Crystal & Symmetry & Functional & Remark & Alloy formation enthalpy from the R3m parent compounds In2PAs and In2NAs [meV per atom] \\
\hline
In4PNAs2 & Pm & r2SCAN meta-GGA & doubtful: it includes the strain energy of another functional's geometry & 24.12 \\